Simulation summary

BEEF-vdW predicts that the NiCu$_3$ (001) surface (Pmmn, orthorhombic) (4.3 Å thick film) has a work function Φ of 4.95 eV.

r²SCAN+SOC gives B substituting for S in a sheet of CoTeS (1 in 12) (remark: doubtful: it includes the strain energy of another functional's geometry) a substitutional energy of 2.49 eV.

MVS predicts that a neutral Te-on-Ta antisite (6-fold site) in TaWS3Te (P1) (24-atom cell) has a DOS within ~0.4 eV of E$_F$ of 0.341 states/eV per atom.

BLYP gives Sc$_2$Co$_3$Al (R$\bar{3}$m, rhombohedral) a DOS within ~0.4 eV of E$_F$ of 1.199 states/eV per atom.